First-principles data

1. BaSrHf2O6 (Amm2): PBEsol formation energy -3.40 eV/atom
2. ScAlO3 (scandium orthoaluminate) (Cm): MACE-MPA-0+D3(BJ) (machine-learned potential) formation energy -3.38 eV/atom
3. Zr2Ga3Al3 (P-4m2): PBE formation energy -0.45 eV/atom
4. ordered SnS0.25Se0.25Te0.5 (P2/m): optB88-vdW formation energy -0.39 eV/atom
5. HfSn3O8 (Pmmm): SevenNet-l3i5 (machine-learned potential) formation energy -1.90 eV/atom
6. Ti2TaCo6Pt3 (Pmm2): r2SCAN formation energy -0.36 eV/atom
7. Ge2BiSb3Te8 (Cm): rev-vdW-DF2 formation energy -0.02 eV/atom
8. Al4AsP3 (P-43m): PBE+SOC (remark: doubtful: it includes the strain energy of another functional's geometry) formation energy -0.61 eV/atom
9. W3Fe20C6 (Fm-3m): PBE formation energy 0.03 eV/atom
10. AgBeP (P4/nmm): PET-OMat-S (machine-learned potential) formation energy -0.06 eV/atom
11. CaZnTe2 (R-3m): PBEsol formation energy -0.81 eV/atom
12. Mo2RuCo (P4/mmm): MACE-MPA-0 (machine-learned potential) formation energy 0.07 eV/atom